adsorbate-free β-Si3N4(0001) surface, band of the skeletal bend at N bonded to two C and Hf (mixed with the skeletal bend at Hf bonded to four N and Si; one mode per cell) at the reacting site after the step Hf(NEtMe)4 → Hf(NEtMe)3* + NEtMe*, 1.5 nm² cell by r2SCAN+rVV10 (remark: not checked against measurements; the product may have lower forms) => infrared intensity (per cell, field normal to the surface) 0.2 km/mol
hydroxylated (101) face of α-cristobalite SiO2 with 4.9 OH nm⁻² present as single silanols, band of the O-H stretch of hydrogen-bonded OH bonded to Hf and Si (one mode per cell) at the reacting site before the step O-HfCl3* + H2O → O-HfCl2(OH)* + HCl (earlier: HfCl4 binds at O-H and loses Cl as HCl), 1.6 nm² cell by rev-vdW-DF2 (remark: not checked against measurements) => infrared intensity (per cell, field normal to the surface) 0.7 km/mol
otherwise H-passivated Si(001)-(2×1) surface, band of the symmetric Ge-H stretch of GeH3 bonded to Ge (one mode per cell) at the reacting site after the step GeH4(g) → GeH3* + H* (at the two atoms of one dimer (bare Si and bare Ge)), 2.4 nm² cell by PBEsol (remark: not checked against measurements; the product may have lower forms) => infrared intensity (per cell, field normal to the surface) 27 km/mol
hydroxylated monoclinic HfO2(-111), with 2.3 terminal OH and 2.3 bridging OH per nm², band of the Hf-O stretch of OH bonded to Hf (mixed with the motion of the slab's own bonds; one mode per cell) at the reacting site before the step O-H* + HfBr4 → O-HfBr3* + HBr, 1.3 nm² cell by PBEsol (remark: not checked against measurements; less sure, as it couples to atoms that were held) => infrared intensity (per cell, field normal to the surface) 10 km/mol
Ge(100)-(2×1), with one OH and one H on each dimer, and every OH on the same side of the row, band of the torsion of OH bonded to Ge (the lower in wavenumber of 2 such; one mode per cell) at the reacting site after the step O-H* + Hf(NEtMe)4 → O-Hf(NEtMe)3* + HNEtMe, 1.3 nm² cell by PBEsol (remark: not checked against measurements; the product may have lower forms) => infrared intensity (per cell, field normal to the surface) 2.3 km/mol
hydroxylated α-Al2O3(0001) (15.3 bridging OH/nm²), band of the bend of OH bonded to two Al (the 4th highest in wavenumber of 4 such; 3 modes per cell) at the reacting site after the step O-H* + Hf(MeCp)2Me(OMe) → O-Hf(MeCp)2(OMe)* + CH4, 1.4 nm² cell by PBEsol (remark: not checked against measurements; the product may have lower forms; less sure, as it couples to atoms that were held; rough, from few k-points) => infrared intensity (per cell, summed over both in-plane directions) 270 km/mol